Simulation summary

Within r²SCAN on HSE06 geometries, Cr_i in alpha-germanium (at the measured lattice, charge +1, spin 5/2, about Td symmetry, nucleus: Ge with 4 Ge at 2.43 to 2.51 Å and 1 Cr at 2.58 Å, 2.58 Å from the atom with the most spin, mean of 4 alike) (remark: the isotropic part lacks core polarization) is found to have an isotropic hyperfine coupling A_iso of the ⁷³Ge nucleus of 2.46 MHz and a uniaxial part (A∥ − A_iso)/2 of the Ge-73 hyperfine tensor of 0.38 MHz. Mn_Ge in rutile germania in P42/mnm (charge 0, spin 3/2, about D2h symmetry, nucleus: Ge with 6 O at 1.87 to 1.91 Å, 2.87 Å from the atom with the most spin, mean of 2 alike) was studied in DD-PBE0 on HSE06 geometries (remark: the isotropic part lacks core polarization), where its isotropic hyperfine coupling A_iso of the ⁷³Ge nucleus equals -5.54 MHz and its uniaxial part (A∥ − A_iso)/2 of the Ge-73 hyperfine tensor equals -0.25 MHz. The (P_Si–P_Ge) defect complex in zinc-blende Si0.5Ge0.5 (an ordered alloy, charge +1, spin 1/2, about C3v symmetry, nucleus: Ge with 1 P at 2.38 Å and 3 Si at 2.39 to 2.41 Å, 2.38 Å from the atom with the most spin, mean of 3 alike) was studied in DD-PBE0 on HSE06 geometries (remark: the isotropic part lacks core polarization), where its isotropic hyperfine coupling A_iso of the ⁷³Ge nucleus equals 0.52 MHz and its uniaxial part (A∥ − A_iso)/2 of the Ge-73 hyperfine tensor equals -0.86 MHz.